Calculated properties

Task: estimate the PBEsol result for P_i in zinc-blende BN (q = +1).
Answer: P-N bond length (2 nearest N atoms) 1.68 Å, longitudinal force constant Φ_L(P–N) for the 2 N atoms nearest to P 18.5 eV/Å², P–N distance (3rd nearest N atom) 1.75 Å, P–N bond-stretching force constant k (3rd closest N atom) 11.8 eV/Å², 4th shortest P–N interatomic distance 1.87 Å and P–N stretching force constant for the 4th nearest N atom 2.1 eV/Å²

Task: estimate the PBEsol result for P_Al in wurtzite AlN [P63mc, no. 186] (charge-neutral).
Answer: P-N bond length (3 nearest N atoms) 1.79 Å, longitudinal force constant Φ_L(P–N) for the 3 N atoms nearest to P 9.4 eV/Å², 4th shortest P–N interatomic distance 2.78 Å and P–N stretching force constant for the 4th nearest N atom 0.9 eV/Å²